{"compound": "BaCaMgP2", "space_group": "P3m1", "method": "DFT-r2SCAN", "heat of formation [eV/atom]": -1.21}
{"compound": "ZrNbTe4", "space_group": "C2/m", "method": "rev-vdW-DF2", "heat of formation [eV/atom]": -0.64}
{"compound": "Ba3MnNb2O9", "space_group": "P-3m1", "method": "DFT-r2SCAN", "heat of formation [eV/atom]": -3.07}
{"compound": "YCu2P2", "space_group": "P-3m1", "method": "DFT-r2SCAN", "heat of formation [eV/atom]": -0.84}
{"compound": "RbLa3Se4", "space_group": "P63/mmc", "method": "r2SCAN+rVV10", "heat of formation [eV/atom]": -2.17}
{"compound": "anti-CdI2-type Ti2O", "space_group": "P-3m1", "method": "DFT-r2SCAN", "heat of formation [eV/atom]": -1.98}
{"compound": "RaW3O10", "space_group": "P2_1/c", "method": "r2SCANh", "heat of formation [eV/atom]": -2.50}
{"compound": "Ba2CuO2Cl", "space_group": "R-3m", "method": "DFT-HSE06", "heat of formation [eV/atom]": -2.24}
{"compound": "BaSrZrSnO6", "space_group": "F-43m", "method": "DFT-r2SCAN", "heat of formation [eV/atom]": -3.03}
{"compound": "Ti2GeO6", "space_group": "P4_2/mnm", "method": "r2SCAN+U+rVV10", "heat of formation [eV/atom]": -2.83}
{"compound": "BaBi2", "space_group": "P21/m", "method": "r2SCAN+rVV10", "heat of formation [eV/atom]": -0.82}
{"compound": "K2SnSb", "space_group": "Pbcm", "method": "DFT-r2SCAN", "heat of formation [eV/atom]": -0.51}
{"compound": "InGaSeS2", "space_group": "Cmc21", "method": "DFT-HSE06", "heat of formation [eV/atom]": -0.72}
{"compound": "Pd21Ge8", "space_group": "I4_1/a", "method": "r2SCAN+rVV10", "heat of formation [eV/atom]": -0.48}
{"compound": "Al2SiSe", "space_group": "I-42d", "method": "HSE06+D3", "heat of formation [eV/atom]": -0.31}
{"compound": "perovskite TbMnO3", "method": "DFT-r2SCAN", "heat of formation [eV/atom]": -3.05}